Calculated properties

(Ca, Hf)-codoped w-Al0.75Sc0.25N with Ca on 4.17% and Hf on 4.17% of cation sites, fully relaxed Al32Sc12Hf2Ca2N48 supercell, one special quasi-random structure; r2SCAN+rVV10; static permittivity perpendicular to c (at fixed strain) 9.48; static permittivity along c (at fixed strain) 12.87
Al7InN8 in No. 8, point defect P(i), ordered phase of the alloy; r2SCAN with HSE06 band edges (remark: a lower state may be missing); zero phonon line (hole capture at charge 0) 2.27 eV; relaxation energy (hole capture at charge 0) 0.70 eV; mean phonon energy (hole capture at charge 0) 75 meV; lower bound on the Huang Rhys factor (hole capture at charge 0) 9.3; classical barrier to nonradiative capture (hole capture at charge 0) 0.89 eV; emission width at 300 K (hole capture at charge 0) 0.57 eV
amorphous SiO2 with 4.1 OH per nm², reaction [C4H10O3P]* + Ru(chd)(CO)3 → [C4H10O3P]Ru(chd)(CO)2* + CO (Ru(chd)(CO)3 = tricarbonyl(1,3-cyclohexadiene)ruthenium) at a full inhibitor layer of butylphosphonic acid (bound by BuPO3H2 + OH* → PC4H10O3* + H2O; 3.4 per nm²), less one molecule per cell,, 1.45 nm² cell, gas at 10 Pa; transition-state theory on ωB97M-V//r2SCAN+rVV10 (remark: not checked against measurements; no saddle was found; one patch of a glass that a learned potential made; the products lie above the transition state; the slab has a lower form; with estimated vibrations); log10 of the net rate per site in s⁻¹, ignoring competing reactions (150 °C) -5.5; log10 of the net rate per site in s⁻¹, ignoring competing reactions (250 °C) -4.4; log10 of the net rate per site in s⁻¹, ignoring competing reactions (350 °C) -3.7
monoclinic HfO2 in P21/c, Sn on Hf's site next to interstitial H, charge 0, spin 1/2, about C1 symmetry, nucleus: O with 3 Hf at 2.12 to 2.22 Å and 1 Sn at 2.34 Å, 2.34 Å from the atom with the most spin; PBEsol on HSE06 geometries (remark: this charge is never the stable one); isotropic ¹⁷O hyperfine coupling a -39.6 MHz; axial ¹⁷O hyperfine coupling b (A∥ = a + 2b) -7.25 MHz; quadrupole coupling eQVzz/h of ¹⁷O -0.94 MHz; net spin on the atom (in its Voronoi cell) 0.061 electrons